First-principles data

transition-state theory on HSE06-D3(BJ)//r2SCAN+rVV10 predicts that the reaction C4H10O3P* + H2 → BuPO3H2 + H* at a full inhibitor layer of butylphosphonic acid (bound by BuPO3H2 + OH* → PC4H10O3* + H2O; 0.7 per nm²) on methylated a-SiO2 slab modeling SiOCH, bearing 2.8 Si-CH3 groups and 1.4 OH groups per nm² (in-plane cell area 1.45 nm², pressure of the gas 10 Pa) (remark: r2SCAN+rVV10 missed its lab check on layers' densities and losses; one patch of a glass that a learned potential made; the slab may have a lower form) has an Arrhenius activation energy of the reaction from the adsorbed state at 250 °C of 1.65 eV, a common logarithm of the forward reaction rate coefficient (per second, from the adsorbed state) at 250 °C of -5.5, a lg(k_rev/s⁻¹), T = 250 °C of 6.2, an Arrhenius desorption energy E_des of the gaseous product, T = 250 °C of 0.62 eV, a log10 of the first-order rate constant for desorption of the gaseous product in s⁻¹ at 250 °C of 12.2 and a log10 of the probability of reaction per gas-surface collision at 250 °C of -18.6.
transition-state theory on ωB97M-V//r2SCAN+rVV10 gives the reaction Ru(tmm)(CO)3 → Ru(tmm)(CO)2* + CO (Ru(tmm)(CO)3 = tricarbonyl(trimethylenemethane)ruthenium) at a full inhibitor layer of butanal (bound by butanal → C4H8O*; 0.9 per nm²) on amorphous Si3N4 with 4.3 NH2 and 4.3 NH per 100 Å² of surface (in-plane cell area 1.16 nm², pressure of the gas 10 Pa) (remark: not checked against measurements; an unconfirmed saddle; its edge-sharing tetrahedra may be unusually reactive; one patch of a glass that a learned potential made; the slab has a lower form; with estimated vibrations) an Arrhenius activation energy of the reaction from the adsorbed state at 250 °C of 1.66 eV, a common logarithm of the forward reaction rate coefficient (per second, from the adsorbed state) at 250 °C of -2.5, a lg(k_rev/s⁻¹), T = 250 °C of 1.4 and a log10 of the probability of reaction per gas-surface collision at 250 °C of -13.1.
transition-state theory on optB88-vdW//r2SCAN+rVV10 predicts that the reaction Ru(PhEt)(Et-chd) → Ru(PhEt)* + Et-chd* (Ru(PhEt)(Et-chd) = (1-ethyl-1,4-cyclohexadiene)(ethylbenzene)ruthenium) at a full inhibitor layer of 3-hexyne (bound by hexyne → C6H9* + ½ H2; 3.2 per nm²) on bare Ru(0001) (1.57 nm² cell, gas at 10 Pa) (remark: not checked against measurements; a structure isn't fully relaxed; from a constrained structure, not a true saddle; its electronic state is in doubt; the inhibitors move aside, over an unknown barrier; with estimated vibrations) has an Arrhenius activation energy of the reaction from the adsorbed state at 250 °C of 7.96 eV, a common logarithm of the forward reaction rate coefficient (per second, from the adsorbed state) at 250 °C of -61.6 and a log10 of the probability of reaction per gas-surface collision at 250 °C of -72.6.